| compound | symmetry | functional | average volume per atom [Å3/atom] |
|---|---|---|---|
| InGa2Al3As2P4 | Cm | GFN1-xTB (tight binding) | 22.5 |